Computed values

| Formula | Symmetry | System | Theory | Remark | Result |
|---|---|---|---|---|---|
| CrBO$_4$ | I$\bar{4}$ | neutral chromium vacancy defect, supercell of 30 atoms | N12 | - | net spin moment of the cell 3 μB; largest spin moment on one atom 0.741 μB |
| CsKAgSb | P2$_1$/m | neutral antimony vacancy defect, supercell of 32 atoms | HSE06 hybrid DFT | doubtful | net spin moment of the cell 1 μB |
| Zr$_4$I$_4$BrCl$_3$ | P1 | - | r2SCAN+D3(BJ)-ATM | - | hole mass (harmonic mean over directions) 1.115 m_e; energy of mixing from ZrICl and ZrIBr in the Cm structure 1.291 meV/atom |
| V$_2$NAs(11$\bar{2}$0) slab | P6$_3$/mmc | 6.1 Å slab | GGA-PBEsol | - | density of states within about 0.2 eV of the Fermi level 1.027 states/eV per atom |
| aurous iodide (AuI) | C2/m | neutral gold vacancy defect (site 1 of 2), iodine-rich, 32 atoms/cell | r2SCAN+D3(BJ) | doubtful: it relaxed to a cell whose proportions differ from the given one's by over 8% | formation energy -0.3 eV |
| MgPtPdAu | Pmmm | cadmium at the magnesium position, on 1 of 8 sublattice sites | r2SCAN meta-GGA | - | substitution energy 1.1 eV |
| GaO | Immm | (010) surface, 6.0 Å film | SCAN+rVV10 | - | ionization energy 5.5 eV |
| CuTiGe | I4/mmm | Al substituting for Ge, 1 in 18 | DFT-LDA | - | density of states within about 0.4 eV of the Fermi level 0.463 states/eV per atom |
| IrPt$_2$Al$_3$ | I4/mmm | neutral aluminum vacancy defect (next to 4 Al, 4 Ir and 4 Pt), 24-atom supercell, referenced to the pure elements | optB88-vdW | doubtful: it includes the strain energy of another functional's geometry | formation energy 1.5 eV |
| diarsenic triselenide (As$_2$Se$_3$) | - | two-dimensional (2D) nanosheet | r2SCAN meta-GGA | - | lattice constant a 3.774 Å; height between the outermost atoms 6.428 Å |
| WMoGe4 | Cmmm | neutral W vacancy, 36-atom cell | BLYP | - | density of states within about 0.4 eV of the Fermi level 0.232 states/eV per atom |
| NaPS$_3$ | P2$_1$/m | selenium at the sulfur position (site 1 of 5), on 1 of 24 sublattice sites | EV93 | - | calculated widest gap near the Fermi level 2.300 eV; calculated gap between filled and empty levels 2.300 eV |
| InGa$_3$Al$_2$As$_6$ | C2 | - | HSE06 hybrid DFT | - | volume 24 Å³/atom |
| Mo$_2$Si$_5$C$_7$ | R3m | phosphorus at the silicon position (site 4 of 5), 20% P-doped | HISS | - | density of states within about 0.4 eV of the Fermi level 0.221 states/eV per atom |
| GaBAs2 | P3m1 | - | GGA-PBEsol | - | volume 18 Å³/atom |
| GaAl$_4$Sb$_5$(100) slab | I$\bar{4}$m2 | 8.7 Å slab | HSE06 hybrid DFT | - | electron affinity 3.9 eV |
| pentaniobium trisilicide (Nb$_5$Si$_3$) | Fmmm | palladium at the silicon position (9-fold site), on 1 of 12 sublattice sites | rMS-RPBEl | - | density of states within about 0.4 eV of the Fermi level 0.403 states/eV per atom |
| zero-dimensional perovskite tetracesium lead hexabromide | - | gold at the lead position, on 1 of 4 sublattice sites | optPBE-vdW | doubtful: it includes the strain energy of another functional's geometry | substitution energy 3.1 eV |
| KHO | P21/c | (010) surface, 7.9 Å film | HSEsol | - | calculated smallest direct gap 4.311 eV |
| CrRu$_3$Pt$_2$ | Pm | - | GGA-PBEsol | - | density of states within about 0.4 eV of the Fermi level 0.932 states/eV per atom; energy of mixing from CrRu5 and CrPt5 in the P-62m structure -28.41 meV/atom |
| MgSc$_2$MoO$_6$ | R3 | neutral oxygen self-interstitial, supercell of 40 atoms | BEEF-vdW | - | calculated widest gap near the Fermi level 1.685 eV; calculated gap between filled and empty levels 0.207 eV |
| double perovskite strontium aluminum tantalate | Fm$\bar{3}$m | zinc at the tantalum position, on 1 of 4 sublattice sites | GGA-PBEsol | - | largest spin moment on one atom 0.255 μB |
| nickel cyanamide (NiCN$_2$) | Cmcm | neutral antisite carbon on the nitrogen sublattice, 32-atom supercell, referenced to the pure elements | PET-OMat-S (machine-learned potential) | - | formation energy 1.8 eV |
| Sc$_3$RhAl$_3$Sn$_2$ | P$\bar{6}$2m | - | GGA-PBEsol | - | elastic constant C44 80.36 GPa; Poisson's ratio (Hill average) 0.234; longitudinal speed of sound in a polycrystal 5.742 km/s; transverse speed of sound in a polycrystal 3.383 km/s; elastic Debye temperature 417.9 K |
| ScNi2B2C | I4/mmm | - | PBEsol+DMFT | - | largest lasting moment of a d shell in the paramagnet 0.050 μB; largest instantaneous moment of a d shell 1.041 μB; mass enhancement of the quasiparticles 1.145 |
| InGaP2 | P3m1 | (11-20) surface, 6.0 Å film | HSE06@PBE | - | electron affinity 4.2 eV |
| TiPd$_6$In | P4/mmm | neutral palladium vacancy defect (next to 2 In, 8 Pd and 2 Ti), supercell of 32 atoms | r2SCAN meta-GGA | - | density of states within about 0.4 eV of the Fermi level 0.409 states/eV per atom |
| Ga$_2$AlPSb$_2$ | P1 | arsenic at the antimony position (site 4 of 4), on 1 of 12 sublattice sites | GGA-PBEsol | - | lattice constant a 4.153 Å; lattice constant b 8.304 Å; lattice constant c 9.279 Å; mean distance from the doped site to its 4 nearest neighbours 2.468 Å; change in volume per atom -1.287 % |
| NbPt$_6$Ni$_2$ | - | thin (100)-oriented layer, thickness t ≈ 11 Å (ordered-cell indices), Au substitution at the outermost Pt sites | MS-B86bl | - | work function 4.8 eV |
| Ca$_4$Zn$_2$N$_2$BiSb | I4/mmm | - | sX-LDA | - | density of states within about 0.4 eV of the Fermi level 0.094 states/eV per atom |
| HgAlSCl | P3m1 | indium at the mercury position, on 1 of 9 sublattice sites | rVV10 | - | calculated widest gap near the Fermi level 1.358 eV; calculated gap between filled and empty levels 0.000 eV |
| Hf$_2$Ge(101) slab | I4/mcm | 4.1 Å slab | MS-B86bl | - | work function 3.6 eV |